DFT results

When the (Hf_La + Hᵢ) complex in hexagonal lanthanum oxide (charge -1, spin 1/2, about Cs symmetry, nucleus: La with 7 O at 2.32 to 2.79 Å, 3.86 Å from the atom with the most spin, mean of 2 alike) is calculated with r2SCAN on HSE06 geometries (remark: hardly checked against measurements for such a metal; a lower, rearranged state exists; the cell is far too small for this state; the orbital term is left out, and may be large; the isotropic part lacks core polarization), the A_iso(¹³⁹La) is 19.7 MHz and the b(¹³⁹La) (A∥ = a_iso + 2b) is -0.40 MHz.